First-principles data

[rev-vdW-DF2] CH2CHC(O)CCHC* → CHCHC(O)CCHC* + H* on Mo(110) (remark: this method missed its lab check): activation energy from the adsorbed reactant = 0.52 eV
[RPBE//rev-vdW-DF2] the reaction AlHF* → AlH* + F* on Ru(0001): activation energy from the adsorbed reactant = 2.10 eV